DFT results

low-density a-InGaZnO4 (ρ = 5.24 g/cm³), Zn atom (bonded to 4 O; 3.91 Å from the defect) at interstitial H (charge -1; as H on metal; nearest metals In at 1.9 Å, In at 2.1 Å, Ga at 3.1 Å, Zn at 3.3 Å and Zn at 3.5 Å) by HSE06 on r2SCAN geometries (remark: such values missed their lab check; a learned potential made the glass; usually not the lowest form at this charge) -> ⁶⁷Zn C_Q 23.1 MHz
SiO2 on Si0.75Ge0.25(110) pseudomorphic to Si, Si atom (bonded to 3 O at 1.62 to 1.64 Å and 1 Si at 2.54 Å; 1.4 Å from the defect's centre; 2.2 Å into the amorphous SiO2 from the interface) at an O vacancy (charge 0; 0.9 Å into the amorphous SiO2 from the interface) in a stack by PBEsol ΔSCF on HSE06 geometries (remark: atoms' shifts narrowly missed their lab check; one small model of the interface; the frozen core made Si's shifts 12% too large in test molecules) -> Si 2p core-level shift relative to the same atom in the defect-free structure -0.77 eV, initial-state contribution to the Si 2p core-level shift relative to the same atom without the defect 0.21 eV, final-state relaxation contribution to the Si 2p BE shift vs. the same atom with no defect -0.98 eV
gas-phase dissociative electron attachment e⁻ + Se(SiMe3)F → SeF + SiMe3⁻ by PBE0-D3(BJ)//ωB97X-D3(BJ) (remark: not checked against measurements) -> thermochemical threshold at 0 K 2.58 eV
TiN(001)/a-HfO2/TiN(001) stack with 5.2 extra O atoms per nm², added Si atom (bonded to 5 O at 1.66 to 1.80 Å; 3.1 Å into the amorphous HfO2 from the electrode's outer plane) at Si on Hf's site (3.1 Å into the amorphous HfO2 from the electrode's outer plane) in a stack by PBEsol ΔSCF on r2SCAN geometries (remark: atoms' shifts narrowly missed their lab check; one small model of the interface; the stack has a lower, rebuilt form; the oxide's binding energies are probably too high) -> Si 2p binding energy relative to the Fermi level, calibrated to one measured line 102.49 eV
a-Si3N4 surface bearing 4.3 NH2 groups and 4.3 NH groups per nm², reaction [C6H4N3]* + Hf(NMe2)4 → NMe2* + [C6H4N3]Hf(NMe2)3 (Hf(NMe2)4 = tetrakis(dimethylamido)hafnium) at a full inhibitor layer of benzotriazole (bound by benzotriazole + NH2* → C6H4N3* + NH3; 3.4 per nm²), 1.16 nm² supercell, gas pressure 10 Pa by transition-state theory on HSE06-D3(BJ)//r2SCAN+rVV10 (remark: not checked against measurements; from a constrained structure, not a true saddle; its edge-sharing tetrahedra may be unusually reactive; one patch of a glass that a learned potential made; the slab has a lower form; with estimated vibrations) -> Arrhenius parameter Ea for the rate constant from the adsorbed state at 250 °C 3.51 eV, log10 of the rate constant from the adsorbed state in s⁻¹ at 250 °C -25.2, log10 of the fraction of impinging molecules that react at 250 °C -38.2
reaction BH2(NH2)(g) → BH(NH2)(g) + H(g) by r2SCAN-D4//ωB97X-D3(BJ) (remark: not checked against measurements) -> ΔE_diss(0 K) 4.29 eV
reaction of H3PO4 with SiBr(SiH3)3 in aqueous solution to form HBr and Si(SiH3)3(OP(O)(OH)2), 1 M undissociated species in pure water, implicit solvent only by ωB97M-V/SMD//B3LYP-D4 (remark: checked against only a few measurements) -> reaction Gibbs energy ΔrG at 25 °C 26.6 kJ mol⁻¹, Eel(products) − Eel(reactants) 22.5 kJ mol⁻¹
precursor complex for the gas-phase SiHCl3 + SiH2 → SiH3SiCl3 insertion, S = 0 by ωB97X-D3(BJ) -> entropy relative to the separated reactants at 298 K and 1 bar -131.2 J/(mol K), Cl···Si separation in the additional bonding contact between the reactants 2.53 Å, Cl–Si Mayer BO (additional inter-reactant bond) 0.37, q_Hirshfeld (first reactant fragment) 0.18 e
Si-doped rocksalt Al0.67Sc0.33N with Si on 6.25% of cation sites and charge-compensating cation vacancies on 2.08%, fully relaxed, single Al28Sc16Si3N48 SQS by DFT (r2SCAN) (remark: the same calculation in r2SCAN+rVV10 missed its lab check) -> energy referenced to the wurtzite polymorph 177.5 meV per formula unit
Hf adsorbed on free-standing monolayer 1T-PtSe2 by dielectric-dependent range-separated hybrid r2SCAN (remark: depends on the cell's size; the same atoms are lower as another defect; such values missed their lab check) -> (-/0) charge transition level above the VBM 2.07 eV, (-/0) charge transition level below the CBM 0.41 eV, defect level ε(0/-1) with respect to the vacuum level -4.38 eV
wurtzite AlN with Ti on 2.08% of the cation sites and C on 2.08% of the anion sites, stress-free, one quasi-random Al47TiCN47 cell, single domain by DFT (PBEsol) (remark: not checked against measurements) -> elastic constant C11 373 GPa, elastic constant C12 138 GPa, elastic constant C13 108 GPa, elastic constant C33 343 GPa, elastic constant C44 110 GPa
gas-phase reaction AlCl3 + NH3 → AlCl2(NH2) + HCl by CCSD(T)//PBE0-D3(BJ) (remark: not checked against measurements) -> enthalpy of reaction at 298 K 49.7 kJ mol⁻¹